Calculations on Pb3TeO4I2 (Amm2) with DFT (r2SCAN) yield a theoretical density of 7.79 g/cm3, a decomposition energy ΔE_d (compound minus competing phases) of -13 meV per atom and an E_coh per atom of 3.60 eV atom⁻¹. When Pb3TeO4I2 (tetragonal) is measured, the density is 7.73 g/cm³ (powder, X-ray density).